First-principles data

| compound | symmetry | case | theory | remark | result |
|---|---|---|---|---|---|
| lanthanum hexaboride | Pm-3m | at the r2SCAN equilibrium geometry | r2SCAN with spin–orbit coupling | - | ρ₀λ product (constant mean free path approximation) 16.5 ×10⁻¹⁶ Ω m² |
| a single Cu adatom at an A step (with a square microfacet), with Bi in every second site of its edge, of Cu(111) | - | - | transition-state theory on PBEsol with r2SCAN+rVV10's prefactor | the same calculation in r2SCAN+rVV10 missed its lab check on barriers; the adatom is metastable, as it's lower once it enters or rearranges the surface; the added element's arrangement is assumed | k_edge per path for hopping along the step foot (T = 25 °C) 1.2e+08 s⁻¹; k_edge per path for hopping along the step foot (T = 100 °C) 9.1e+08 s⁻¹; k_edge per path for hopping along the step foot (T = 250 °C) 9.4e+09 s⁻¹; k_edge per path for hopping along the step foot (T = 400 °C) 3.4e+10 s⁻¹ |
| hydroxylated m-HfO2(-111) with 2.3 terminal and 2.3 bridging OH groups per nm² | - | band of the antisymmetric deformation of CH3 bonded to C (2 modes per cell) at the reacting site after the step O-H* + ZnEt2 → O-ZnEt* + C2H6, supercell cross-section 1.3 nm² | rev-vdW-DF2 | not checked against measurements; the product may have lower forms | IR intensity per cell with the field normal to the surface 1.3 km/mol |
| gas-phase dissociative electron attachment e⁻ + HCOOMe → CH3OCO⁻ + H | - | parent molecule: methyl formate | CCSD(T)//ωB97X-D3(BJ) | not checked against measurements | thermochemical threshold E_th(0 K) 2.87 eV |
| electron-impact polar dissociation of RuH gas to H⁻ + Ru⁺ | - | - | PBE0-D3(BJ)//ωB97X-D3(BJ) | not checked against measurements; includes a large, rough spin-orbit shift; an atom's spin-orbit lowering may be too small | thermochemical threshold E_th(0 K) 9.29 eV |
| amorphous In-Ga-Zn oxide (In:Ga:Zn = 1:4:1) | - | O vacancy (charge +1; the missing O was bonded to 2 Ga and 1 Zn; nearest metals Ga at 1.8 Å, Ga at 1.9 Å, Zn at 2.2 Å, Zn at 3.6 Å and Zn at 3.7 Å) | HSE06 | not checked against measurements; a learned potential made the glass | energy relative to the average of the states with one more and one fewer electron (positive means this form is never stable) 1.00 eV |
| the reaction CH2NH2* → CH2NH* + H* on Mo(110) | - | - | harmonic transition-state theory on rev-vdW-DF2 | this method missed its lab check on barriers | log10 of the rate constant of the forward reaction in s⁻¹ at 200 °C 5.1; log10 of the rate constant of the forward reaction in s⁻¹ at 300 °C 6.4; log10 of the rate constant of the forward reaction in s⁻¹ at 400 °C 7.4; common logarithm of the rate constant of the back reaction in s⁻¹ per site, at 300 °C and unit coverages -2.2 |
| gaseous HfO | - | name: hafnium monoxide | binary-encounter-Bethe (BEB) theory on Hartree-Fock orbitals with an ωB97M-V threshold | not checked against measurements; Hartree-Fock's electronic state may differ from DFT's | total electron ionization cross section at 70 eV 6.48 Å²; total electron ionization cross section at 100 eV 6.15 Å²; total electron ionization cross section at 200 eV 4.83 Å²; total electron ionization cross section at 500 eV 2.85 Å²; total electron ionization cross section at 1000 eV 1.73 Å² |
| amorphous In-Zn oxide (In:Zn = 1:2) | - | O atom (neighbours Zn at 2.11 Å (which has 4 O), In at 2.17 Å (4 O), In at 2.31 Å (6 O), In at 2.35 Å (6 O), In at 2.54 Å (4 O); 2.87 Å from the defect) at an O vacancy (charge +1; the missing O was bonded to 4 In; nearest metals In at 1.9 Å, In at 2.0 Å, In at 2.5 Å, Zn at 2.9 Å and In at 3.0 Å) | LAK on r2SCAN geometries | a learned potential made the glass; it may ionize in a larger cell; this form is never the stable one in HSE06 | local s spin magnetization inside the PAW sphere 0.010 electrons; p contribution to the atom's net spin in its projector augmented-wave (PAW) sphere 0.100 electrons |
| [1-10]-axis (331) symmetric tilt GB in rutile-structured SnO2 | - | - | r2SCAN | not checked against measurements; a lower structure may exist | ideal work of separation 1.77 J/m^2 |
| the gas-phase reaction ZrMe4 + NH3 → ZrMe3(NH2) + CH4 | - | - | r2SCAN-D4//PBE0-D3(BJ) | not checked against measurements | molar enthalpy of reaction, Δ_rH_m, at 298 K -113.7 kJ/mol |
| ordered Hf0.5Zr0.5O2 | Pc | nearest-neighbor C_O–V_O pair, polar orthorhombic phase, Hf and Zr in alternate (001) planes, charge +3, spin 1/2, on the O site with 1 Hf and 2 Zr at a mean 2.11 Å and the O site with 2 Hf and 1 Zr at a mean 2.11 Å, about C1 symmetry, nucleus: C with 1 O at 1.40 Å, 2 Hf at 2.19 to 2.42 Å and 1 Zr at 2.27 Å, part of the defect and with the most spin | HSE06 | - | ¹³C hyperfine A-tensor eigenvalue closest to zero 1.66 MHz; intermediate-magnitude principal value of the ¹³C hyperfine tensor -7.90 MHz; largest-magnitude principal component of the carbon-13 HFC tensor 187 MHz; core-polarization contribution to the ¹³C isotropic hyperfine coupling constant -73.7 MHz |
| (101)-oriented α-cristobalite SiO2 with a single-silanol surface concentration of 4.9 × 10¹⁴ cm⁻² | - | C atom (in C7H12HfN; bonded to 3 H and N; C-N 1.45 Å) of the adsorbed product of the step O-Hf(C5H5)(NMe2)2* + H2 → O-HfH(C5H5)(NMe2)* + HNMe2 (earlier: HfCp(NMe2)3 binds at O-H and loses NMe2 as HNMe2), adsorption density 0.61 nm⁻² | r2SCAN ΔSCF on r2SCAN+rVV10 geometries | its lab check passed, but had no case like this; the product may have lower forms | E_B(C 1s) (adsorbate-free surface E_vac = 0, calibrated to one experimental line) 291.00 eV |
| gas-phase reaction Ge2H6 + HF → GeH3F + GeH4 | - | - | PBE0-D3(BJ) | not checked against measurements; the barrier from the reactants' complex may be much higher | enthalpy of activation, ΔH‡, at T = 298 K for a single step, with separated reactants as the zero of enthalpy 169.9 kJ/mol; entropic term ΔS‡ of the one-step barrier at 298 K and 1 bar, measured from separated reactants -116 J/(mol K) |
| third transition state in the aqueous cleavage of the Si-O bond of Si(OSiH3)F2-OSiH3 (a cluster model of SiO2) by F⁻ | - | 3 further explicit waters, etchant at 1 mol/L, associative path; at this point: 3 H transfers | ωB97M-V/SMD//B3LYP-D4 | - | Wiberg bond order between the central Si and the leaving O 0.47; q_IAO(central Si) 1.91 e; intrinsic atomic orbital (IAO) charge of the departing oxygen -0.98 e |
| gaseous Ru(CO)4(PH3)⁺ | - | doublet, cation of: tetracarbonyl(phosphine)ruthenium | ωB97X-D3(BJ) | - | Ru Hirshfeld charge 0.24 e; Hirshfeld group charge per coordinated carbonyl 0.11 e; phosphine ligand charge (Hirshfeld) 0.32 e; net Hirshfeld spin population at the Ru site 0.60; ρ_spin per CO ligand (Hirshfeld) 0.08; integrated Hirshfeld spin density on the phosphine ligand 0.09 |